Calculated properties

compound; symmetry; method; static εr
Rb2GeF6; P-3m1; r2SCAN+rVV10; 5.3
Ca2BiI; R-3m, No. 166; r2SCAN+rVV10; 13.2
LiTaF6 (lithium hexafluorotantalate); Fm-3m, No. 225; DFT-PBEsol; 6.0
K2ZrF6 (potassium fluorozirconate); C2/c, No. 15; r2SCAN+rVV10; 7.6
Cs2ZrO3 (cesium zirconate); Cmcm, No. 63; DFT-HSE06; 16.8
Li2SiF6 (lithium hexafluorosilicate); P321, No. 150; r2SCAN+rVV10; 5.7